DFT results

1. Ru₉Rh intermetallic [P6̄m2]: PET-OMat-S (machine-learned potential) V/N 13.8 Å^3/atom
2. titanium vanadium oxide (TiVO₄), free-standing 2D crystal, uniaxially strained in-plane by +0.75%, normal to a shortest lattice vector: PBEsol in-plane strain perpendicular to the loading direction -0.129 %
3. Al₃AsSb₂ [P3m1], under biaxial strain of +3% in the (112̄0) plane, other dimensions fixed: PBE mean nearest-neighbor separation 2.633 Å, minimum distance from Sb to its nearest neighbors 2.696 Å, distance from Sb to its farthest first-shell neighbor 2.763 Å
4. SnSi7C8 [P3m1]: GFN1-xTB (tight binding) aggregate shear-wave velocity VS 5.829 km s⁻¹, θD^el 852.1 K